Calculated properties

Q: What does r2SCAN+rVV10 give for BiCuSe2 (Pnma)?
A: The formation energy from the elements is -0.3 eV/atom.
In experiments on BiCuSe2 (phase not stated), the formation enthalpy is -105.9 kJ/mol (298 K, EMF).

Task: estimate the r2SCAN result for Ba₃NiON₂ (P4/mmm).
Answer: formation energy from the elements -1.2 eV/atom